First-principles data

Ge was studied in DFT (PBEsol), where its calculated gap between the highest occupied and lowest unoccupied levels equals 0.000 eV.
Within PBE0, Se substituting for I in AgO4I [I-42m] (1 in 4) is found to have a calculated gap between the highest occupied and lowest unoccupied levels of 0.000 eV.
A neutral As vacancy (site 2 of 2) in Ga5P3As2 [Cm] (30-atom cell) was studied in rSCAN, where its calculated gap between the highest occupied and lowest unoccupied levels equals 0.000 eV.
A neutral Cl vacancy (site 2 of 2) in K<sub>4</sub>Na<sub>4</sub>AsPCl<sub>2</sub> [Pm, no. 6] (24-atom cell) was studied in DFT (PBEsol), where its calculated gap between the highest occupied and lowest unoccupied levels equals 0.000 eV.
Within DFT (PBE), an Al atom occupying a Zn lattice site in CeAgZnAs<sub>2</sub> [P3m1, no. 156] (1 in 6) (remark: doubtful: the moment doesn't fit the electron count, so bands are partly filled on this k-mesh) is found to have a calculated gap between the highest occupied and lowest unoccupied levels of 0.000 eV.
Neutral Sb on the Al site (next to 3 As and 1 Sb) in Al<sub>3</sub>As<sub>2</sub>Sb [Cm, no. 8] (30-atom cell) was studied in HSE06@PBE, where its calculated gap between the highest occupied and lowest unoccupied levels equals 0.901 eV.
A neutral In vacancy (site 3 of 3) in ScIn<sub>3</sub>Al<sub>2</sub>N<sub>6</sub> [P3m1, no. 156] (36-atom cell) was studied in DFT (PBE), where its calculated gap between the highest occupied and lowest unoccupied levels equals 0.159 eV.
Within DFT (PBE), an atomically thin sheet of HfSTe (under +2% of biaxial strain in its plane) is found to have a calculated gap between the highest occupied and lowest unoccupied levels of 0.179 eV.